Simulation summary

Compound & Space group & Case & Theory & Remark & Highest Γ-point phonon frequency [cm⁻¹] \\
\hline
Mn2AlB2 MAB phase & - & +2% [100] uniaxial strain & PET-OMat-S (machine-learned potential) & without LO-TO splitting & 867 \\
S1 W2 & P4/nmm, no. 129 & - & rev-vdW-DF2 & without LO-TO splitting & 273 \\
Br5 Ca1 Cl1 Mn1 & P1, no. 1 & - & r2SCAN+rVV10 & without LO-TO splitting & 315 \\
Na2 S3 Si1 & Cmc2_1, no. 36 & at the lattice parameters of Ag2SiS3 & r2SCAN & without LO-TO splitting & 647 \\
NiSi2 & Fm-3m & +2.25% biaxial strain in the (110) plane & r2SCAN & without LO-TO splitting & 336 \\
As1 F4 & P1, no. 1 & - & rVV10 & without LO-TO splitting & 678 \\
Hf2 Pt1 S1 Se3 Te2 & Cm, no. 8 & (001) biaxial strain, ε = +1% & r2SCAN+D3(BJ) & without LO-TO splitting & 351 \\
As4 Cd1 Si2 Zn1 & I-4, no. 82 & - & PET-MAD-S 1.6 (machine-learned potential) & without LO-TO splitting & 385 \\
Mg2 Rh1 Sr1 & R3m, no. 160 & - & PBEsol & without LO-TO splitting & 319 \\
TiGe3C4 & P3m1 & - & PET-MAD-S 1.6 (machine-learned potential) & without LO-TO splitting & 748 \\
Ca1 N4 Sr1 & C2, no. 5 & +2% strain along the [010] axis, no transverse cell relaxation & MACE-MPA-0 (machine-learned potential) & without LO-TO splitting & 1466 \\
Co1 S1 Sb1 & P2_13, no. 198 & - & PBEsol & without LO-TO splitting & 350 \\